PBEsol predicts that GaBAsSb (space group R3m) (remark: doubtful: it includes the strain energy of another functional's geometry) has a formation energy per atom of 0.1 eV/atom.
r2SCAN gives NbSe2 (space group I41/amd) (remark: doubtful: it includes the strain energy of another functional's geometry) a formation energy per atom of -0.7 eV/atom.